formula & symmetry & theory & remark & result \\
\hline
Y4Al5Si2 & P2/m & r²SCAN & - & product of resistivity and electron mean free path along the least favourable axis 27.6 ×10⁻¹⁶ Ω m² \\
La4Pd12P & I4mm & r²SCAN & - & product of resistivity and electron mean free path along the least favourable axis 31.1 ×10⁻¹⁶ Ω m² \\
CaPt2Zn9 & I4_1/amd & r²SCAN & - & principal EFG component V_zz at the Ca site 0.08 ×10²¹ V/m²; electric field gradient asymmetry η at the calcium nucleus 0.00; magnitude of the Ca quadrupole coupling constant 0.075 MHz; highest-frequency Ca NQR line 0.016 MHz \\
YbP5 & P2_1/m & r²SCAN & - & Yb 5d electron count per atom (filled states) 1.9; Yb 4f electron count per atom (filled states) 13.5; occupied Yb 4f band center relative to the Fermi level -0.99 eV; P 3p electron count per atom (filled states) 3.4; occupied P 3p band center relative to the Fermi level -3.84 eV \\
PdCuAu14 & P4/mmm & r²SCAN & - & mean atoms-in-molecules (AIM) basin volume for Pd 15.2 Å3; mean atoms-in-molecules (AIM) basin volume for Cu 11.6 Å3; mean atoms-in-molecules (AIM) basin volume for Au 17.6 Å3 \\
Li7NpS6 & R3 & HSE06 & - & calculated smallest direct band-gap energy E_g,dir 2.02 eV \\
Sr4NiRh3O12 & Im-3m & r²SCAN+U & - & real part of the relative permittivity at 633 nm 1.8; Im(ε) at 633 nm 9.1 \\
Tl3Nd2DyTe6 & C2/m & HSE06 & 4f levels left out & calculated smallest direct band-gap energy E_g,dir 1.73 eV; calculated electronic band gap E_g with SOC included 0.82 eV; calculated direct band gap with SOC 1.53 eV \\
Sr2Mn2O5 & Pbam & r²SCAN+U shifted to the HSE06 gap & - & refractive index n_a at 589 nm 2.34; index of refraction along b at a wavelength of 589 nm 2.31; RI at 589 nm (along c) 2.27 \\
Y2Mg2Fe & I4/mmm & r²SCAN with spin–orbit coupling & - & MAE per unit volume -0.76 MJ/m³; magnetocrystalline energy -0.57 meV per magnetic atom \\
Mn2Pd2Au3 & C2/m & r²SCAN & metallic, and in good metals electrons carry most of the heat & B/G 3.09; longitudinal sound velocity 3.91 km s⁻¹; transverse sound velocity 1.86 km s⁻¹; mean acoustic wave velocity 2.09 km s⁻¹; Θ_D 247 K; minimum lattice thermal conductivity 0.67 W m⁻¹ K⁻¹ \\
Ti5FeZn4 & P4/mmm & r²SCAN & - & elastic shear modulus 53.6 GPa; Young modulus 140 GPa; Poisson's ratio 0.31; D_calc 6.15 g/cc; bulk modulus −V(∂P/∂V) 120 GPa; universal anisotropy index A^U 3.9 \\